{"compound": "Cs3RuCl6", "space_group": "C2/m", "method": "r2SCAN+rVV10", "other spins edge below the valence band top [eV]": 0.36, "other spins edge above the conduction band bottom [eV]": 1.24}
{"compound": "Gd3Mg2Sb3O14", "space_group": "R-3m", "method": "r2SCAN", "other spins edge below the valence band top [eV]": 0.09, "other spins edge above the conduction band bottom [eV]": 0.02}